First-principles data

We ran DFT-r2SCAN on an In atom (bonded to 5 O at 2.04 to 2.19 Å) in amorphous mixed oxide of indium, gallium and zinc in the atomic proportions 1:1:4 (defect-free, melt-quenched sample 3) (remark: such values missed their lab check, which had only other elements; a learned potential made the glass) and found that its quadrupole coupling constant C_Q of ¹¹⁵In is 254 MHz and its asymmetry η$_{Q}$ of the quadrupole coupling tensor is 0.56. We ran DFT-r2SCAN on an In atom (bonded to 6 O; 3.68 Å from the defect) at interstitial H (charge -1; as H on metal; nearest metals In at 1.8 Å, In at 2.0 Å, Ga at 2.4 Å, In at 2.9 Å and In at 3.5 Å) in amorphous In-Ga-O with In:Ga = 3:1 (remark: such values missed their lab check, which had only other elements; a learned potential made the glass; usually not the lowest form at this charge; includes a lasting rearrangement of the glass) and found that its quadrupole coupling constant C_Q of ¹¹⁵In is 113 MHz and its asymmetry η$_{Q}$ of the quadrupole coupling tensor is 0.69. When an In atom (bonded to 4 O at 2.05 to 2.12 Å) in amorphous In-Ga-O with In:Ga = 1:2 (defect-free, melt-quenched sample 1) is calculated with r2SCAN with semicore states (remark: such values missed their lab check, which had only other elements; a learned potential made the glass), the quadrupole coupling constant C_Q of ¹¹⁵In is -259 MHz. When an In atom (bonded to 4 O and 1 H; to 4 O without the defect; 1.81 Å from the defect) at an O vacancy holding one H (charge -1; as H on metal; the missing O was bonded to 3 In and 1 Ga; nearest metals In at 1.6 Å, In at 1.8 Å, In at 2.2 Å, Zn at 3.5 Å and Ga at 3.6 Å) in amorphous form of InGaZnO$_{4}$ is calculated with HSE06 on r2SCAN geometries (remark: such values missed their lab check, which had only other elements; a learned potential made the glass; metals trap two of the electrons, and in HSE06 such forms are almost never as stable as charge +1), the quadrupole coupling constant C_Q of ¹¹⁵In is -198 MHz. When an In atom (bonded to 6 O; 3.74 Å from the defect) at an O vacancy holding one H (charge -1; as H on metal; the missing O was bonded to 3 In; nearest metals In at 1.8 Å, In at 1.9 Å, In at 2.1 Å, Ga at 3.5 Å and In at 3.7 Å) in amorphous In-Ga-Zn oxide (In:Ga:Zn = 3:1:1) is calculated with HSE06 on r2SCAN geometries (remark: such values missed their lab check, which had only other elements; a learned potential made the glass; it may ionize in a larger cell; metals trap two of the electrons, and in HSE06 such forms are almost never as stable as charge +1), the quadrupole coupling constant C_Q of ¹¹⁵In is -133 MHz. When an In atom (bonded to 5 O; 3.84 Å from the defect) at an O vacancy holding one H (charge +1; as H on metal; the missing O was bonded to 2 In and 1 Ga; nearest metals In at 2.1 Å, In at 2.4 Å, Zn at 2.6 Å, Ga at 2.7 Å and Zn at 3.1 Å) in amorphous mixed oxide of indium, gallium and zinc in the atomic proportions 2:1:1 is calculated with HSE06 on r2SCAN geometries (remark: such values missed their lab check, which had only other elements; a learned potential made the glass), the quadrupole coupling constant C_Q of ¹¹⁵In is -297 MHz. We ran LAK on r2SCAN geometries on an In atom (bonded to 5 O at 2.08 to 2.18 Å) in amorphous In-Ga-Zn oxide (In:Ga:Zn = 1:2:1) (defect-free, quenched sample 3) (remark: such values missed their lab check, which had only other elements; a learned potential made the glass) and found that its quadrupole coupling constant C_Q of ¹¹⁵In is 284 MHz. When an In atom (bonded to 4 O; 3.84 Å from the defect) at an O vacancy (charge 0; the missing O was bonded to 3 In; nearest metals In at 1.7 Å, In at 2.0 Å, In at 2.6 Å, In at 3.8 Å and In at 3.8 Å) in amorphous form of In$_{2}$O$_{3}$ is calculated with LAK on r2SCAN geometries (remark: such values missed their lab check, which had only other elements; a learned potential made the glass; it may ionize in a larger cell), the quadrupole coupling constant C_Q of ¹¹⁵In is -181 MHz. When an In atom (bonded to 5 O at 2.04 to 2.28 Å) in amorphous mixed oxide of indium, gallium and zinc in the atomic proportions 2:2:1 (defect-free, melt-quenched sample 4) is calculated with r2SCAN with semicore states (remark: such values missed their lab check, which had only other elements; a learned potential made the glass), the quadrupole coupling constant C_Q of ¹¹⁵In is -247 MHz. When an In atom (bonded to 5 O and 1 H; to 6 O without the defect; 1.98 Å from the defect) at an O vacancy holding one H (charge +1; as H on metal; the missing O was bonded to 3 In and 1 Zn; nearest metals Zn at 1.9 Å, In at 2.2 Å, In at 2.6 Å, In at 2.7 Å and Zn at 2.7 Å) in amorphous In-Zn oxide (In:Zn = 1:1) is calculated with DFT-r2SCAN (remark: such values missed their lab check, which had only other elements; a learned potential made the glass), the quadrupole coupling constant C_Q of ¹¹⁵In is -115 MHz and the asymmetry η$_{Q}$ of the quadrupole coupling tensor is 0.70. We ran LAK on r2SCAN geometries on an In atom (bonded to 5 O; 3.98 Å from the defect) at interstitial H (charge -1; as H on metal; nearest metals In at 1.8 Å, Ga at 2.2 Å, Zn at 2.3 Å, In at 3.1 Å and In at 3.3 Å) in amorphous In-Ga-Zn oxide (In:Ga:Zn = 3:1:2) (remark: such values missed their lab check, which had only other elements; a learned potential made the glass; usually not the lowest form at this charge) and found that its quadrupole coupling constant C_Q of ¹¹⁵In is 327 MHz. We ran DFT-r2SCAN on an In atom (bonded to 6 O; 3.79 Å from the defect) at an O vacancy (charge +2; the missing O was bonded to 3 In and 1 Ga; nearest metals In at 2.1 Å, In at 2.5 Å, In at 2.5 Å, Ga at 2.8 Å and Ga at 3.7 Å) in amorphous mixed oxide of indium, gallium and zinc in the atomic proportions 3:2:1 (remark: such values missed their lab check, which had only other elements; a learned potential made the glass) and found that its quadrupole coupling constant C_Q of ¹¹⁵In is 235 MHz and its asymmetry η$_{Q}$ of the quadrupole coupling tensor is 0.70.